First-principles data

1. ordered Hf₀.₅Zr₀.₅O₂ in Pc: PBE average distance between Hf and its 7 nearest neighbours 2.163 Å
2. HfZrTi2Si4 in P-1, 2 + 2 superlattice: r2SCAN average distance between Hf and its 7 nearest neighbours 2.716 Å